DFT results

* MgPdCm<sub>2</sub>O<sub>6</sub> [P2<sub>1</sub>/c, No. 14]: r2SCAN formation energy per atom -2.58 eV per atom
* PbTe3 [P4/nmm]: r2SCAN+rVV10 formation energy per atom -0.15 eV per atom
* Ag<sub>2</sub>HgSF<sub>2</sub> [Cmcm, No. 63]: r2SCAN formation energy per atom -0.87 eV per atom
* Sr<sub>2</sub>PaNpO<sub>8</sub> [P2/m, No. 10]: r2SCAN formation energy per atom -3.26 eV per atom
* Sr<sub>3</sub>Pt<sub>4</sub>Zn<sub>4</sub> [Immm, No. 71]: r2SCAN formation energy per atom -0.76 eV per atom
* Mg<sub>4</sub>Pd<sub>7</sub>Au [P-1, No. 2]: r2SCAN formation energy per atom -0.52 eV per atom
* SrLaTe2 [P-3m1]: r2SCAN+rVV10 formation energy per atom -1.93 eV per atom
* Zr5Sn [Cmmm]: r2SCAN formation energy per atom -0.25 eV per atom
* Ni<sub>3</sub>AgSi<sub>6</sub> [R-3m, No. 166]: r2SCAN formation energy per atom -0.29 eV per atom
* C<sub>14</sub>H<sub>10</sub>CdN<sub>6</sub>O<sub>6</sub> [C2/c, No. 15]: r2SCAN+rVV10 formation energy per atom -0.13 eV per atom
* Pt<sub>3</sub>Bi<sub>2</sub>Te<sub>2</sub> [C2/m, No. 12]: r2SCAN formation energy per atom -0.29 eV per atom
* LaAcCrN4 [P21/m]: r2SCAN formation energy per atom -1.29 eV per atom
* Sc<sub>2</sub>TiZnC [P4/mmm, No. 123]: r2SCAN formation energy per atom -0.51 eV per atom
* Y<sub>4</sub>SiTe<sub>3</sub> [Cmmm, No. 65]: r2SCAN+rVV10 formation energy per atom -1.49 eV per atom
* C10H12AgAsF6N4 [C2/c]: r2SCAN+rVV10 formation energy per atom -0.59 eV per atom
* adolfpateraite (KUO<sub>2</sub>(SO<sub>4</sub>)(OH)·H<sub>2</sub>O): r2SCAN formation energy per atom -2.01 eV per atom